Computed values

Calculations on the etch step ClF3(g) → ClF (near the surface, with no covalent bond to it) + F (on 1 Ge) + F (on 1 Si) (ClF3 breaking its Cl-F bond) on bare Si0.5Ge0.5(100) in the p(2×2) buckled-dimer reconstruction (1.22 nm² surface cell) with r2SCAN+rVV10 (remark: a lower product lies off this path; one random arrangement of the alloy) yield a ZPE correction to the reaction energy (separated reactants → product) of 0.01 eV.